[HSE06 ΔSCF on r²SCAN+rVV10 geometries] Si(100)-(2×1), with one Cl on each dimer atom, F atom (in F4Hf; bonded to Hf, and to Si of the surface) of reacted HfF4 (turned into ClF4Hf (with Cl from the slab, on Si)), coverage 0.85 per nm² (remark: not checked against measurements; other products may be lower): F 1s core-electron binding energy shift (ΔCEBE) relative to F bound to Hf in an isolated HfF4 molecule = -0.67 eV
[HSE06 ΔSCF on r²SCAN+rVV10 geometries] pristine (0001) facet of α-phase Al2O3, F atom (bonded to Al of the surface) of reacted CF2 (split into CF (on Al and O) and F (on Al)), areal coverage of 0.73 per square nanometer (remark: not checked against measurements; other products may be lower): F 1s core-electron binding energy shift (ΔCEBE) relative to F bound to C in an isolated CF2 molecule = -5.86 eV
[r²SCAN ΔSCF on r²SCAN+rVV10 geometries] α-quartz SiO2(0001) with 9.7 geminal silanols per nm², F atom (in CF2; bonded to C; one of 2 alike) of reacted CF2 (turned into CHF2O (with OH from the slab, on Si)), coverage 0.70 per nm² (remark: not checked against measurements; other products may be lower): F 1s core-electron binding energy shift (ΔCEBE) relative to F bound to C in an isolated CF2 molecule = -3.11 eV, initial-state component of the F 1s binding energy shift with respect to F bound to C in gaseous CF2 = -1.66 eV, final-state component ΔE_final of the F 1s shift from F bonded to C in CF2 gas = -1.45 eV
[HSE06 ΔSCF on r²SCAN geometries] baddeleyite-type hafnium oxide, pair made of a Si dopant on a Hf site and the F interstitial, charge -1, atom: F with 1 Si at 1.54 Å, part of the defect (remark: such values missed their lab check, which had only other elements): F 1s core-level binding energy shift relative to substitutional F on the O site in charge state +1 = -0.87 eV
[PBEsol ΔSCF on r²SCAN+rVV10 geometries] bare NiSi(010), in the setting Pnma, whose b is the shortest axis, F atom (bonded to Si of the surface) of reacted HF (split into F (on Si) and H (on Si)), coverage 0.89 per nm² (remark: not checked against measurements; the thin slab distorts; the surface is metastable, as it has a lower form; other products may be lower): F 1s binding energy shift relative to F bonded to H in gas-phase HF (work function of the adsorbate-free surface added) = -4.51 eV